Simulation summary

crystal & symmetry & case & functional & remark & result \\
\hline
reaction of [Ce(H$_2$O)$_8$]³⁺ with C$_2$H$_3$O$_2$⁻ in water to give [Ce(C$_2$H$_3$O$_2$)(H$_2$O)$_7$]²⁺ and H$_2$O & - & ligand, in any protonation state: acetate & LC-ωPBE-D3(BJ)/SMD//B3LYP-D4 with no outer waters & the same calculation in ωB97M-V/SMD missed its lab check; the method's mean absolute error on like measurements is 8.8 log units & log10 of the binding constant at 25 °C 6.9 \\
zinc-blende AlP & F-43m & interstitial Ni & r2SCAN with HSE06 band edges & a lower state may be missing; such peaks were too low in GaN & emission peak if radiative (electron capture at charge +1) 1.32 eV \\
Sb_3 on graphene & - & lowest flat-lying form & r2SCAN+rVV10 & - & shortest Sb-Sb distance within the cluster 2.70 Å; shortest distance to a surface C atom 3.55 Å; net Bader charge on the cluster 0.04 e; net Hirshfeld spin moment on the cluster 0.9 μB; adhesion energy against the free cluster frozen in this shape (positive if bound) 0.49 eV \\
a 2-atom Pt cluster on Cu(111) & - & lowest form found, unreacted with the surface & RPBE & the same calculation in r2SCAN+rVV10 missed its lab check & binding energy per atom against isolated adatoms (positive if bound) 0.18 eV; energy to detach one atom as an isolated adatom 0.35 eV; energy per atom relative to the bulk metal 0.82 eV; binding energy per atom against free atoms (positive if bound) 4.01 eV \\
MIM structure with a monoclinic HfO$_2$(010) dielectric, TiN(001) electrodes and 3.7 × 10¹⁴ cm⁻² of excess O & - & added O atom (bonded to 2 Hf at 2.03 to 2.17 Å and 2 Ti at 2.07 to 2.51 Å; 2.0 Å into the monoclinic HfO2(010) from the electrode's outer plane) at interstitial O (2.0 Å into the monoclinic HfO2(010) from the electrode's outer plane) in a stack & r2SCAN & one small model of the interface; includes a wider rearrangement of the stack & Bader charge of O (ground state) -1.31 e; gain of electrons on the atom with a core hole (in the bands within about 1 eV of the Fermi level) 0.00 \\
N at the Σ9 (221)[1-10] symmetric tilt grain boundary in fcc Rh & - & most stable interstitial site, one solute atom per 0.87 nm² & r2SCAN & this method missed its lab check & segregation energy from an interstitial site in bulk Rh (negative if bound) -1.09 eV \\
ordered Hf$_{0.5}$Zr$_{0.5}$O$_2$ & Pc & Pt$_\text{Hf}$ defect, net spin 0 μB at charge -2 and 1 μB at charge -3, in a metastable form at charge -3 & r2SCAN & one charge is never the lowest (negative U); the host also self-traps holes; such energies were too low in their lab check & vertical emission energy if radiative (hole capture at charge -3) 2.62 eV \\
gas-phase dissociation Ge(NMe2)2 → Ge(NMe2) + NMe2 & - & - & ωB97M-V//ωB97X-D3(BJ) & not checked against measurements & bond dissociation energy at 0 K 2.87 eV \\
In$_2$O$_3$ (amorphous) & - & O atom (neighbours In at 2.04 Å (which has 5 O), In at 2.24 Å (5 O), In at 2.26 Å (6 O), In at 2.29 Å (7 O); 2.7 Å from the defect) at an O vacancy (charge 0; the missing O was bonded to 4 In; nearest metals In at 1.6 Å, In at 1.8 Å, In at 2.4 Å, In at 2.5 Å and In at 3.7 Å) & HSE06 ΔSCF on r2SCAN geometries & not checked against measurements; a learned potential made the glass & core-level O 1s binding-energy shift (relative to its element's mean in the defect-free film) 0.36 eV \\
4H-SiC & P6$_3$mc & Va$_\text{C}$–Ti$_\text{Si}$ center, on the hexagonal site of C and the quasi-cubic site of Si, net spin 0 μB at charge 0 and 1 μB at charge -1 & HISS & the spin is unsure; a lower electronic state was found; from an extrapolated curve; such barriers missed their lab check, and real ones can be far lower & classical capture barrier from the configuration-coordinate curves (electron capture at charge 0) 0.56 eV \\
dissociation of adsorbed O$_2$ into 2 O adatoms on Ru(0001) at a Cp coverage of 1.3 nm⁻² & - & 1.59 nm² cell & harmonic transition-state theory on optB88-vdW//rev-vdW-DF2 & the same calculation in rev-vdW-DF2 missed its lab check on clean surfaces' barriers; any barrier to entering the layer is left out & log10 of the reaction probability per collision from the gas (300 °C, if the layer doesn't block it) 0.0 \\
O vacancy filled by one H in amorphous In-Ga-Zn oxide, In:Ga:Zn atomic ratio 2:1:3 & - & mean over sites & HISS & a learned potential made the glass; not checked against measurements; leaves out levels buried in the valence band, so may be too shallow; some of its traps are shallow in r2SCAN, and may ionise in a larger cell & filled Kohn-Sham defect level relative to the conduction band minimum (charge -1) -1.13 eV \\
amorphous SiO2 with 4.1 OH per nm² & - & reaction O-[C2H6ClSi]* + Ru(EtCp)2 → O-Ru(EtCp)* + [C2H6ClSi]EtCp (Ru(EtCp)2 = bis(ethylcyclopentadienyl)ruthenium) at a full inhibitor layer of dichlorodimethylsilane (bound by SiMe2Cl2 + H* → SiC2H6Cl* + HCl; 2.8 per nm²), 1.45 nm² cell, gas at 10 Pa & transition-state theory on r2SCAN+rVV10 & not checked against measurements; from a constrained structure, not a true saddle; one patch of a glass that a learned potential made; the slab has a lower form; with estimated vibrations & log10 of the prefactor of the reaction from the adsorbed state in s⁻¹ (250 °C) 11.1; log10 of the rate constant of the reaction from the adsorbed state in s⁻¹ (250 °C) -37.4 \\
an isolated pair of neutral Te and Ta atoms & - & lowest electronic state found, relative to the separate atoms & scalar-relativistic PBE0 & not checked against measurements; lacks spin-orbit coupling, which matters here & interaction energy (1.8 Å apart) 7.479 eV; interaction energy (2 Å apart) 0.097 eV; interaction energy (2.2 Å apart) -2.971 eV \\
gaseous MoCl2(OH) & - & name: dichloro(hydroxo)molybdenum & ωB97M-V//ωB97X-D3(BJ) & - & Mo 4d share of the extra electron's orbital in the relaxed anion 67 %; Cl 3p share of the extra electron's orbital in the relaxed anion 15 %; Mo 5s share of the extra electron's orbital in the relaxed anion 9 %; root-mean-square radius of the extra electron's orbital in the relaxed anion 1.6 Å \\
amorphous Ga-Zn oxide (Ga:Zn = 1:2) & - & O atom (bonded to 2 Ga and 1 Zn at 1.86 to 2.00 Å), defect-free, quenched sample 1 & r2SCAN & such values missed their lab check; a learned potential made the glass & quadrupole coupling C_Q of ¹⁷O 5.01 MHz; field-gradient asymmetry η 0.42 \\